Calculated properties

Calculations on an O atom (bonded to 3 Ga at 1.86 to 2.00 Å) in amorphous Ga2O3 (sample 1, generated by quenching, no defect introduced) with r²SCAN with semicore states (remark: such values missed their lab check; a learned potential made the glass) yield a ¹⁷O C_Q of 6.37 MHz.

Calculations on thermal atomic layer deposition of TiSi2 from TiF4 and then Si3H8 on the silicon-terminated C54-TiSi2(111) surface (doses: 10 Pa for 2 s then 100 Pa for 10 s, with 5 s purges) with a mean-field microkinetic model on optB88-vdW//rev-vdW-DF2 (worse than guessing on published processes) (remark: this model missed its lab check; some by-products' volatility is assumed; saturation is unsure, as dense layers rebuild the surface; self-limited growth) yield a net Si GPC at 200 °C of 0.34 atoms/nm² and a net Ti GPC at 200 °C of 0.17 atoms/nm².

Calculations on one Nb atom on a perfect hexagonal SiO2 bilayer sheet without a substrate with HSE06+rVV10 on r²SCAN+rVV10 geometries (remark: not checked against measurements) yield a cross-layer diffusion barrier starting at the landing site of 0.71 eV and a permeation barrier across the sheet, referenced to the lowest-energy site of 1.31 eV.

With r2SCAN meta-GGA, we obtain for the complex formed by interstitial H and an O vacancy in monoclinic GaInO4Zn (P2/m, no. 10) (Ga and Zn ordered in rows, charge +1, Cs symmetry, atom: the defect's H, with 1 Ga and 2 Zn as neighbours) a single-atom spring constant k_max along the stiffest direction with all other atoms clamped of 4.95 eV/Å², an intermediate principal value of the onsite force-constant tensor Φ_ii (all other atoms clamped) of 3.09 eV/Å², a minimum principal value of the onsite force-constant tensor Φ_ii (all other atoms clamped) of 2.49 eV/Å² and a H − D isotopic difference in harmonic zero-point vibrational energy (ZPVE) of 52 meV.

With ωB97M-V//r²SCAN+rVV10, we obtain for the reaction O-GaMe2* + H2O → O-GaMe(OH)* + CH4 (co-reactant's ligand exchange; following O-H* + GaMe3 → O-GaMe2* + CH4; the grafted Ga is bonded to one O and one OH of the surface) on hydroxylated rutile SnO2(110) with terminal OH at 4.7 nm⁻² and bridging OH at 4.7 nm⁻² (surface supercell of 1.29 nm²) (remark: r2SCAN+rVV10 missed its lab check on barriers; sensitive to the slab's thickness) a ΔE‡ (from the adsorbed state) of 1.44 eV, an apparent activation energy (TS relative to the separated reactants) of 0.72 eV and an E_a,rev (from an intermediate) of 2.17 eV.

With optB86b-vdW, we obtain for R-stacked bilayer WSe2 sliding from the AbA BcB to the AbA CaC configuration (vertical pressure P_z = 8 GPa, site labels in bottom-up order, uppercase anions) (remark: not checked against measurements; sensitive to the choice of valence shells) a sliding energy barrier of 64.83 meV per unit cell, an area-normalised energy barrier to interlayer sliding of 6.888 meV Å⁻² and a peak shear stress between the layers of 1811 MPa.

With PW6B95-D3(BJ)//ωB97X-D3(BJ), we obtain for the gas-phase silylation NbCl5 + SiH4 → Nb(SiH3)Cl4 + HCl (remark: not checked against measurements) a ΔH of reaction at 298 K of 91.0 kJ mol⁻¹.

Calculations on gaseous SnF4(NH3)⁻ (doublet, anion of: amminetetrafluorotin) with ωB97X-D3(BJ) yield a maximum Hirshfeld spin population on a single F atom of 0.12 and a net Hirshfeld spin of the NH3 fragment of 0.07.

With r²SCAN + harmonic transition-state theory, we obtain for a Si dangling bond (back-bonded to two Ge and one O) near the HfO2/SiO2/Si0.75Ge0.25(001) interface with Si0.75Ge0.25 strained to Si (0.4 Å into the Si0.75Ge0.25 from interface 4, the lower (001) face of Si0.75Ge0.25 against SiO2, total charge 0, reaction: Si-H → bare Si + H in a nearby bond) (remark: one path at one site in one model; the bonds that change differ from those named; only H's modes are counted; no tunnelling; the same calculation in HSE06 missed its lab check) a KIE (k_H/k_D) of the forward reaction at 125 °C of 2.0, a KIE (k_H/k_D) of the forward reaction at 400 °C of 1.7, a hydrogen/deuterium rate ratio of the back reaction at 125 °C of 2.1 and a hydrogen/deuterium rate ratio of the back reaction at 400 °C of 1.7.

With r²SCAN-D4//ωB97X-D3(BJ), we obtain for MoO2Br2 + HCHO → Mo(HCOO)(OH)Br2 (addition, gas phase) (remark: not checked against measurements) a singlet TS enthalpy at 298 K with respect to the isolated reactants (step 1 of 2) of 53.0 kJ mol⁻¹.

With r²SCAN+rVV10//rev-vdW-DF2, we obtain for the reaction Ru(OH)* + H* → Ru* + H2O* on Ru/Si-terminated CsCl-type RuSi(110) (remark: this method puts whole depositions too far uphill) a surface reaction energy ΔE, each adsorbate in its own cell of 0.40 eV.

Calculations on the band of the C-C stretch of CH bonded to two C and Hf (mixed with the bend of CH bonded to two C and Hf; C-C stretch of CH3 bonded to C; the 3rd highest in wavenumber of 3 such; one mode per cell) at the reacting site after the step N-H* + Hf(MeCp)2Me(OMe) → N-Hf(MeCp)2(OMe)* + CH4 on NH2/NH-terminated β-Si3N4(0001) (6.0 NH2 nm⁻², 6.0 NH nm⁻²) (simulation cell of 1.5 nm²) with r²SCAN+rVV10 (remark: the product may have lower forms) yield a mean bond distance of the stretching bonds of 1.416 Å, a bond-parallel Cartesian force constant k_∥ between the two bonded atoms of 29.0 eV/Å² and a proportion of the band due to the named motion of 39 %.

With HSE06 on r²SCAN+rVV10 geometries, we obtain for polar orthorhombic (Pca21) HfO2 with 6.25% Ce on the cation sites, the dopants filling adjacent cation planes in turn, normal to the b axis (σ = 0, Hf30Ce2O64 cell, uniform +P → tetragonal → −P switching) a calculated energy gap (at the transition state) of 4.25 eV.

Calculations on an N vacancy near the interface of SiO2 on Si3N4 (1.1 Å from interface 2 in a-Si3N4, coordinated by 3 Si) with HISS (remark: one site in one model; the defect moves or rebonds away from this site; the same calculation in HSE06 missed its lab check) yield a +1/0 trap level above the valence band edge of amorphous Si3N4 of 2.79 eV and a 0/-1 trap level above the valence band edge of amorphous Si3N4 of 3.32 eV.

Calculations on interstitial Si in alpha-quartz O2Si (P3221, no. 154) (total magnetization (μB): 0 for q = +2, 1 for q = +1, metastable minimum for q = +2) with HISS (remark: one vibration describes it poorly; the carrier changes its orbital on the way; such barriers missed their lab check, and real ones can be far lower) yield an electron capture barrier from Marcus theory (initial charge state +2) of 0.35 eV, an E_b,p (classical, CC diagram, q = +1 before capture) of 1.35 eV and a ΔE_b for h⁺ capture (Marcus), initial charge state +1 of 0.31 eV.

With harmonic transition-state theory on rev-vdW-DF2, we obtain for CH3C(CH2)CH3* → CH3C(CH2)CH2* + H* on N/Ti-terminated TiN(100) (remark: this method missed its lab check on barriers) a log10 of the forward rate coefficient in s⁻¹ at 200 °C of 1.0, a log10 of the forward rate coefficient in s⁻¹ at 300 °C of 2.9, a log10 of the forward rate coefficient in s⁻¹ at 400 °C of 4.2, a log10(k_rev/s⁻¹) at 300 °C, per site at unit coverages of 6.5 and a log10 of the probability of reaction per surface impingement from the gas at 300 °C of -8.3.

Calculations on Lu5Ge3C (P63/mcm) (r2SCAN structure) with r²SCAN + spin-orbit coupling yield a ρ₀λ product along a (constant mean free path approximation) of 53.8 ×10⁻¹⁶ Ω m², a product of bulk resistivity and electron mean free path for current along c, with constant mean free path of 14.3 ×10⁻¹⁶ Ω m² and a ρλ (constant λ, from direction-averaged σ) of 28.0 ×10⁻¹⁶ Ω m².

With CCSD(T)//PBE0-D3(BJ), we obtain for the gas-phase reaction RhO2 → Rh + O2 (remark: not checked against measurements; the program warned about an electronic state; spin-orbit coupling is treated only roughly; a ground state's spin is unsure) a molar reaction enthalpy at 298 K of 403.4 kJ mol⁻¹.

Calculations on Sn at the Hf position in monoclinic HfO2 (charge -1, spin 1/2, about C1 symmetry, nucleus: Sn with 6 O at 2.06 to 2.37 Å, part of the defect and with the most spin) with r²SCAN on HSE06 geometries (remark: this charge is never the stable one) yield a N↑ − N↓ in the atom's Voronoi cell of 0.396 electrons.

With r²SCAN+rVV10, we obtain for the reaction HfCl4 → HfCl3* + Cl* at a full inhibitor layer of hexafluoroacetylacetone (enol) (bound by Hhfac → C5HO2F6* + ½ H2; 2.5 per nm²) on clean (0001) facet of Ru (supercell area of 1.57 nm²) (remark: not checked against measurements; the inhibitors move aside, over an unknown barrier) a reaction energy with the products still adsorbed, referenced to the separated reactants of -0.76 eV.

With PBEsol (partly with r²SCAN force constants) + T-matrix and Boltzmann transport, we obtain for interstitial Li in wurtzite ZnO (P63mc) (charge +1, no free-carrier scattering, 1e20 defects/cm³) (remark: the same calculation in r2SCAN missed its lab check on dopants that give free carriers; the defect's scattering is probably a little low; the longest shear waves are probably too slow) a mean phonon scattering rate at 0.5 THz due solely to defect-induced IFC changes of 0.013 ns⁻¹ and a mean phonon scattering rate at 1 THz due solely to defect-induced IFC changes of 0.23 ns⁻¹.

With r²SCAN+rVV10, we obtain for one H2O molecule in Si32P4O74 supercell representing PSG with Si/P = 8 (energetically preferred site in one glass model, centered 2.42 Å from the nearest atom of the unperturbed network, closest approach H–O at 1.67 Å) (remark: not checked against measurements; the glass is a bond-switching model) a gas insertion energy E_ins (w.r.t. the free gas, negative for binding) of -0.62 eV and a vibrational zero-point contribution to the solution energy E_sol of 0.10 eV.

Calculations on La at the Zr position in monoclinic O2Zr (charge +2, spin 3/2, about C1 symmetry, nucleus: O with 2 Zr at 2.06 to 2.24 Å, 1 O at 2.31 Å and 1 La at 2.37 Å, 6.0 Å from the atom with the most spin, mean of 2 alike) with r²SCAN on HSE06 geometries (remark: a lower, rearranged state exists; in a test radical the isotropic part was over 25% off the all-electron value) yield an isotropic ¹⁷O hyperfine constant A_iso of -26.6 MHz and a uniaxial hyperfine constant b of the oxygen-17 nucleus (A∥ = a + 2b) of -25.2 MHz.

Calculations on Hf–vacancy pair on the Si sublattice in tetragonal Hf2Si (I4/mcm, no. 140) with PBEsol + transition-state theory with r²SCAN vibrations (remark: the same calculation in r2SCAN missed its lab check on diffusion in compounds) yield a log10 D_d ∥ c (defect diffusivity in cm²/s, T = 300 °C) of -22.1.

With r2SCAN meta-GGA, we obtain for interstitial Tc in diamond cubic Si (Fd-3m) (in its lowest form at each charge) an elastic dipole P at charge +1, Fermi level at the valence band maximum, with P_ij = P δ_ij (positive for expansion of the host) of 1.2 eV.

With a mean-field microkinetic model on r²SCAN+rVV10//rev-vdW-DF2 (worse than guessing on published processes), we obtain for thermal ALD of Ir on Ir(111) from IrH(CO)4, then HCHO (doses: 10 Pa for 2 s then 100 Pa for 10 s, with 5 s purges) (remark: this model missed its lab check; the model has no sink for the precursor's carbon, so any that stays limits growth; unlimited, CVD-like growth from an endless supply of gas, with solid C favoured) a net Ir GPC at 100 °C of 0.52 atoms/nm², a net Ir GPC at 200 °C of 310 atoms/nm², a net Ir GPC at 300 °C of 34000 atoms/nm² and a net Ir GPC at 400 °C of 120000 atoms/nm².

Calculations on Mn at the Al position in tetragonal Al3Ti (I4/mmm, no. 139) (lowest-energy inequivalent site) with RPBE on r²SCAN geometries (remark: not checked against measurements) yield a Mn impurity formation energy, referenced to bulk Mn and bulk Al of 0.83 eV.

With CCSD(T)//ωB97X-D3(BJ), we obtain for the gas-phase ion-pair dissociation e⁻ + BrF2 → BrF⁺ + F⁻ + e⁻ (remark: not checked against measurements) a thermochemical reaction threshold ΔE(0 K) of 9.47 eV.

With HSE06 hybrid DFT, we obtain for Mn on La's site in hexagonal La2O3 (P-3m1) (net spin 2 μB at charge +2 and 3 μB at charge +1) (remark: one charge is never the lowest (negative U); the carrier changes its orbital on the way; from an extrapolated curve; such barriers missed their lab check, and real ones can be far lower) a classical activation energy for electron capture at charge +2, from the CC diagram of 0.75 eV.

Calculations on perovskite BaTiO3 with 3 Zr for Ti in 8 formula units (one quasi-random cell, stress-free, space group Cm) with r²SCAN+rVV10 (remark: not checked against measurements) yield an O contribution to the valence band maximum of 0.99, a relative contribution of Ti orbitals to the CB edge of 0.79, a relative contribution of Zr orbitals to the CB edge of 0.11 and a relative contribution of O orbitals to the CB edge of 0.08.

With RPBE ΔSCF on r²SCAN+rVV10 geometries, we obtain for a C atom (bonded to 2 H, O and C) of intact adsorbed EtOH on uncovered (111) face of aluminum (surface concentration Γ = 0.91 nm⁻²) (remark: not checked against measurements; the hole is probably overscreened in this small cell) a core-level C 1s binding-energy shift (relative to C bonded to 2 H, O and C in gaseous EtOH, after adding the adsorbate-free surface's work function) of -1.04 eV.

Calculations on slip by 1/2[1-10] on (111) in BN (F-43m) (in the shuffle set, with 2×10²⁰ free holes per cm³) with PBEsol on r²SCAN geometries (remark: not checked against measurements) yield a γ_us (normal relaxation only) of 7064 mJ/m².